{"compound": "CaLa9Y2", "space_group": "No. 123", "system": "neutral La vacancy (site 4 of 4), 24-atom cell, from the pure elements", "method": "HSE06 hybrid DFT", "remark": "doubtful: it includes the strain energy of another functional's geometry", "formation enthalpy [eV]": 1.40}
{"compound": "Ag5Cu4", "space_group": "No. 107", "system": "neutral Ag vacancy (site 1 of 5), 36-atom cell, Ag-rich", "method": "DFT (PBEsol)", "remark": "doubtful: it relaxed to a cell whose proportions differ from the given one's by over 8%", "formation enthalpy [eV]": 0.91}
{"compound": "RuNi6Zn", "space_group": "P4/mmm", "system": "neutral Ru vacancy, 32-atom cell, from the pure elements", "method": "PET-OMat-S (machine-learned potential)", "formation enthalpy [eV]": 1.05}
{"compound": "Y2Ir3Rh", "space_group": "R-3m", "system": "neutral Y-on-Rh antisite, 24-atom cell, from the pure elements", "method": "rMS-RPBEl", "remark": "doubtful: it includes the strain energy of another functional's geometry", "formation enthalpy [eV]": 2.22}
{"compound": "Rb2NaInF6", "space_group": "No. 225", "system": "neutral Li in an interstitial position, 30-atom cell, from the pure elements", "method": "r2SCAN meta-GGA", "remark": "doubtful: a missing or small moment may come from starting with too little spin, or none", "formation enthalpy [eV]": 0.81}
{"compound": "VRh7", "space_group": "No. 225", "system": "neutral Rh vacancy (next to 10 Rh and 2 V), 32-atom cell, Rh-rich", "method": "HSE06 hybrid DFT", "remark": "doubtful: it includes the strain energy of another functional's geometry", "formation enthalpy [eV]": 2.38}
{"compound": "Sr2Cu4ZnSi3", "space_group": "No. 115", "system": "neutral Sr self-interstitial, 30-atom cell, from the pure elements", "method": "DFT (PBEsol)", "formation enthalpy [eV]": 4.04}
{"compound": "Cd7Se6Te", "space_group": "No. 160", "system": "neutral Cd self-interstitial, 42-atom cell, from the pure elements", "method": "HSE06 hybrid DFT", "remark": "doubtful: it includes the strain energy of another functional's geometry", "formation enthalpy [eV]": 2.21}
{"compound": "ordered In0.25Ga0.75P0.25As0.75", "space_group": "No. 160", "system": "neutral As-on-P antisite defect, 32-atom cell, from the pure elements", "method": "DFT (PBEsol)", "formation enthalpy [eV]": 0.03}
{"compound": "Ta2Ge", "space_group": "No. 140", "system": "neutral Ge vacancy, 24-atom cell, Ta-rich", "method": "HSE06 hybrid DFT", "remark": "doubtful: it includes the strain energy of another functional's geometry", "formation enthalpy [eV]": 1.32}
{"compound": "RuCu3S4", "space_group": "I-42m", "system": "neutral Cu-on-Ru antisite, 32-atom cell, from the pure elements", "method": "OFR2", "remark": "doubtful: it includes the strain energy of another functional's geometry", "formation enthalpy [eV]": 0.30}
{"compound": "HfTa3N6", "space_group": "No. 11", "system": "neutral Ta vacancy (site 1 of 3), 40-atom cell, from the pure elements", "method": "r²SCAN+SOC", "remark": "doubtful: it includes the strain energy of another functional's geometry", "formation enthalpy [eV]": 6.26}
{"compound": "La2Cu3Ga4Ge", "space_group": "No. 115", "system": "neutral Cu vacancy (4-fold site), 40-atom cell, from the pure elements", "method": "r²SCAN+SOC", "remark": "doubtful: it includes the strain energy of another functional's geometry", "formation enthalpy [eV]": 0.52}
{"compound": "Zr4ZnGa", "space_group": "No. 97", "system": "neutral Zr self-interstitial, 24-atom cell, from the pure elements", "method": "PET-OMat-S (machine-learned potential)", "formation enthalpy [eV]": 3.36}
{"compound": "K2VBr6", "space_group": "No. 225", "system": "neutral vanadium vacancy, 36-atom cell, from the pure elements", "method": "MACE-MPA-0 (machine-learned potential)", "formation enthalpy [eV]": 6.41}
{"compound": "W2Ir9Pd", "space_group": "No. 123", "system": "neutral Ir-on-W antisite defect, 48-atom cell, from the pure elements", "method": "PET-OMat-S (machine-learned potential)", "formation enthalpy [eV]": 1.72}